We ran r²SCAN on monoclinic Co2TiAl4 (Cm) and found that its avg. NN distance at the Ti site (14 neighbors) is 2.822 Å.